Calculated properties

Ir2Sc3YMg4 (Amm2, #38) by DFT (PBEsol) => volume per atom 21.1 Å3/atom
CuPt2W (P4/mmm, #123), -1.5% biaxial strain in the (100) plane by r2SCAN meta-GGA (remark: without LO-TO splitting) => highest phonon wavenumber at q = 0 (without LO–TO splitting) 228 cm-1
Ga3Ca2 (Immm, #71) by MACE-MPA-0 (machine-learned potential) => volume per atom 23.4 Å3/atom
CaAg4P2 (R-3m, #166) by HSE06 hybrid DFT => near-Fermi-level density of states (DOS, window half-width ≈ 0.2 eV) 0.031 states/eV per atom
MgSbAs (I212121, #24) by HSE06 hybrid DFT => highest Γ-point phonon frequency of the simulation cell 272.6 cm-1, ΔH_mix relative to MgAs2 (I4122) and MgSb2 (I4122) 0.965 meV atom⁻¹
SrLi2S2 (P-3m1, #164) by PET-OMat-S (machine-learned potential) => lowest q = 0 optical phonon frequency ν_opt (minus sign if imaginary) 147.1 cm-1, mean κ_lat (T = 300 K) 4.876 W/mK, 300 K lattice thermal conductivity (LTC) transverse to the c axis 4.944 W/mK, lattice thermal conductivity in the c direction at room temperature 4.740 W/mK, isotropic average of the lattice thermal conductivity tensor at room temperature in the absence of isotopic disorder 4.916 W/mK
AlInZnS4 (I-4, #82) by PET-OMat-S (machine-learned potential) => Hill-averaged shear modulus GH 22.75 GPa, Hill-averaged Young's modulus 56.97 GPa, elastic constant C11 56.31 GPa, elastic constant C12 25.36 GPa, elastic constant C13 31.20 GPa, elastic constant C33 57.55 GPa
Sn2Mg3Se5 (R-3m, #166) by HSE06 hybrid DFT => effective mass of electrons 0.25 m_e
ZnRhRuZr (Pmmm, #47) by DFT (PBEsol) => bulk modulus B 198 GPa
Pt9NiMn2 (P-3m1, #164), +0.8% biaxial strain in the (0001) plane by PET-OMat-S (machine-learned potential) => E_strained − E_unstrained 1.894 meV atom⁻¹, average in-plane normal stress (+ tensile, − compressive) 2.488 GPa
Ti4Cd3 (P6/mmm) by HSE06 hybrid DFT (remark: doubtful) => formation enthalpy 0.16 eV/atom
Mg4O3F2 (C2/m, #12) by PET-OMAD-S (machine-learned potential) (remark: without LO-TO splitting) => highest phonon wavenumber at q = 0 (without LO–TO splitting) 586 cm-1
Rh4Zr4AsP3 (P-43m, #215) by DFT (PBEsol) => mean clamped-ion dielectric constant 16.14, n_avg (long-wavelength limit, mean over directions) 4.018, birefringence Δn (ne − no) 0.000
Cd3BeTe4 (Cm, #8) by DFT-LDA => ΔH_mix relative to CdTe (P63mc) and BeTe (P63mc) 46.27 meV atom⁻¹
InZnAsTe (R3m, #160), on the lattice of ZnInAsSe by PBEsol+D3 => theoretical minimum direct energy gap 0.475 eV
Rb2TlInO4 (P2/m), +2% biaxial strain in the (010) plane, other dimensions held by r2SCAN meta-GGA => lowest q = 0 optical phonon frequency ν_opt (minus sign if imaginary) 65.43 cm-1, mean clamped-ion dielectric constant 4.248, n_avg (long-wavelength limit, mean over directions) 2.061